{"formula": "Ba2AuO2Cl", "sg": "R-3m", "xc": "PBEsol", "volume [Å³/atom]": 25.2}
{"formula": "LaSnSiSb", "sg": "Pmmm", "xc": "BLYP", "remark": "doubtful", "density of states within about 0.4 eV of the Fermi level [states/eV per atom]": 0.603}